Calculated properties

Within r2SCAN, InF₂ in C2/m, monoclinic is found to have an electron effective mass of 0.58 m0.